1. MnIr₂Al₄ (space group #166): SOGGA net magnetization 0.44 μB per atom
2. CrSi (space group #221): r2SCAN+SOC net magnetization 0.94 μB per atom